- GeSi₃C₃Sn in P3m1: LDA D(E) averaged from about 0.4 eV below to about 0.4 eV above E_F 0.129 states/eV per atom
- ordered Ta₀.₇₅Nb₀.₂₅N in Pm: r2SCAN D(E) averaged from about 0.4 eV below to about 0.4 eV above E_F 0.268 states/eV per atom
- PdPtSi in Amm2, neutral Pd-on-Pt antisite defect (4-fold site), 36-atom host supercell: PBEsol D(E) averaged from about 0.4 eV below to about 0.4 eV above E_F 0.205 states/eV per atom
- SnCdZr₄C₂ in P-6m2, Sn-site Bi, 1 in every 4 substituted: PBEsol D(E) averaged from about 0.4 eV below to about 0.4 eV above E_F 0.476 states/eV per atom